DFT results

Calculations on the etch step (*Ge)SiHF2 + HF(g) → *GeH + SiHF3(g) (HF breaking the last Si-Ge back bond) on Ge(111) with a single hydrogen atom chemisorbed on each first-layer germanium atom (simulation cell of 1.25 nm²) with transition-state theory on r2SCAN+rVV10 (remark: this method missed its lab check on barriers) yield a log10 of the rate of crossing the barrier in s⁻¹ (from the gas at 1 Torr, per free site, 25 °C) of -13.3, a log10 of the rate of crossing the barrier in s⁻¹ (from the gas at 1 Torr, per free site, 250 °C) of -6.5, a log10 of the rate of crossing the barrier in s⁻¹ (from the gas at 1 Torr, per free site, 600 °C) of -2.8, a log10 of the rate constant of crossing the barrier in s⁻¹ (from the adsorbed state, 25 °C) of -7.8 and a log10 of the rate constant of crossing the barrier in s⁻¹ (from the adsorbed state, 250 °C) of 0.6.

With transition-state theory on HSE06-D3(BJ)//r2SCAN+rVV10, we obtain for the reaction O-AlCl2* + H → O-AlCl* + HCl (ligand's removal by a hydrogen atom; following O-H* + AlCl3 → O-AlCl2* + HCl; the grafted Al is bonded to one O and one OH of the surface) on hydroxylated α-cristobalite SiO<sub>2</sub>(101) with 4.9 single silanols per nm² (A = 1.63 nm² per surface cell) (remark: not checked against measurements) a log10 of the rate of crossing the barrier in s⁻¹ (from the gas at 1 Torr, per free site, 100 °C) of -8.8, a log10 of the rate of crossing the barrier in s⁻¹ (from the gas at 1 Torr, per free site, 200 °C) of -5.8, a log10 of the rate of crossing the barrier in s⁻¹ (from the gas at 1 Torr, per free site, 300 °C) of -3.9 and a log10 of the rate of crossing the barrier in s⁻¹ (from the gas at 1 Torr, per free site, 400 °C) of -2.5.

Calculations on the reaction SbH3(g) → SbH2* + H* (dissociative adsorption) at two bonded surface atoms (bare Si and bare Si) on otherwise H-terminated Si(110) (A = 1.25 nm² per surface cell) with transition-state theory on HSE06-D3(BJ)//r2SCAN+rVV10 with a ωB97M-V cluster correction (remark: r2SCAN+rVV10 missed its lab check on barriers) yield a log10 of the rate of crossing the barrier in s⁻¹ (from the gas at 1 Torr, per free site, 400 °C) of 3.6, a log10 of the rate of crossing the barrier in s⁻¹ (from the gas at 1 Torr, per free site, 600 °C) of 3.3, a log10 of the rate of crossing the barrier in s⁻¹ (from the gas at 1 Torr, per free site, 800 °C) of 3.1, a log10 of the rate of crossing the barrier in s⁻¹ (from the gas at 1 Torr, per free site, 1000 °C) of 3.0, a log10 of the rate constant of crossing the barrier in s⁻¹ (from the adsorbed state, 400 °C) of 10.3 and a log10 of the rate constant of crossing the barrier in s⁻¹ (from the adsorbed state, 600 °C) of 10.8.

With transition-state theory on RPBE//r2SCAN+rVV10, we obtain for the reaction Ge2H6(g) + H* → GeH3* + GeH4(g) (exchange with a surface group; the molecule's Ge atom gives one of its own H atoms to the leaving group, and takes the surface's) at a surface Si atom on strained Si<sub>0.5</sub>Ge<sub>0.5</sub>(001)-(2×1):H, lattice-matched in plane to Si (strain −2.0%) (A = 2.36 nm² per surface cell) (remark: not checked against measurements; a lower path may exist; one random arrangement of the alloy) a log10 of the rate of crossing the barrier in s⁻¹ (from the gas at 1 Torr, per free site, 400 °C) of -11.2, a log10 of the rate of crossing the barrier in s⁻¹ (from the gas at 1 Torr, per free site, 600 °C) of -7.9, a log10 of the rate of crossing the barrier in s⁻¹ (from the gas at 1 Torr, per free site, 800 °C) of -5.9 and a log10 of the rate of crossing the barrier in s⁻¹ (from the gas at 1 Torr, per free site, 1000 °C) of -4.4.

Calculations on the reaction O-SiMe3* + NH3 → O-H* + SiMe3(NH2) (inhibitor's displacement; following O-H* + SiMe3(NMe2) → O-SiMe3* + HNMe2; the grafted Si is bonded to one O of the surface) on hydroxylated α-Al<sub>2</sub>O<sub>3</sub> substrate, (0001) face, bridging OH site density 15.3 nm⁻² (A = 1.37 nm² per surface cell) with transition-state theory on ωB97M-V//r2SCAN+rVV10 (remark: not checked against measurements) yield a log10 of the rate of crossing the barrier in s⁻¹ (from the gas at 1 Torr, per free site, 100 °C) of -25.0, a log10 of the rate of crossing the barrier in s⁻¹ (from the gas at 1 Torr, per free site, 200 °C) of -19.4, a log10 of the rate of crossing the barrier in s⁻¹ (from the gas at 1 Torr, per free site, 300 °C) of -15.7, a log10 of the rate of crossing the barrier in s⁻¹ (from the gas at 1 Torr, per free site, 400 °C) of -13.1, a log10 of the rate constant of crossing the barrier in s⁻¹ (from the adsorbed state, 100 °C) of -20.5 and a log10 of the rate constant of crossing the barrier in s⁻¹ (from the adsorbed state, 200 °C) of -13.7.

Calculations on the reaction NH3(g) + CH3* → NH2* + CH4(g) (exchange with a surface group; the molecule's H atom bonds to the surface group's C atom, and the rest of the molecule stays on the surface) at a surface Ga atom on (0001) surface of GaN with hydrogen coverage outside the reaction site and a single indium atom in the nearest like top-layer position not bonded to that site (3/4 ML H, with an H-terminated Ga neighbour, 1.05 nm² supercell) with transition-state theory on ωB97M-V//r2SCAN+rVV10 (remark: not checked against measurements) yield a log10 of the rate of crossing the barrier in s⁻¹ (from the gas at 1 Torr, per free site, 700 °C) of 3.1, a log10 of the rate of crossing the barrier in s⁻¹ (from the gas at 1 Torr, per free site, 900 °C) of 2.9, a log10 of the rate of crossing the barrier in s⁻¹ (from the gas at 1 Torr, per free site, 1100 °C) of 2.8, a log10 of the rate constant of crossing the barrier in s⁻¹ (from the adsorbed state, 700 °C) of 4.7, a log10 of the rate constant of crossing the barrier in s⁻¹ (from the adsorbed state, 900 °C) of 6.1 and a log10 of the rate constant of crossing the barrier in s⁻¹ (from the adsorbed state, 1100 °C) of 7.1.

Calculations on the etch step (*N)2(*NH)SiF + HCl(g) → (*N)2SiClF···*NH2 (HCl adding across the Si-N back bond (to *NH)) on F/NH-terminated β-Si<sub>3</sub>N<sub>4</sub>(0001) (6.0 F/nm², 6.0 NH/nm²) (simulation cell of 1.50 nm²) with transition-state theory on RPBE//r2SCAN+rVV10 (remark: r2SCAN+rVV10 missed its lab check on barriers) yield a log10 of the rate of crossing the barrier in s⁻¹ (from the gas at 1 Torr, per free site, 25 °C) of -26.3, a log10 of the rate of crossing the barrier in s⁻¹ (from the gas at 1 Torr, per free site, 250 °C) of -14.1 and a log10 of the rate of crossing the barrier in s⁻¹ (from the gas at 1 Torr, per free site, 600 °C) of -7.6.